Computed values

DFT-r2SCAN predicts that LuAlB4 in Cmmm has a G of 161 GPa and a modulus of elasticity in tension of 376 GPa.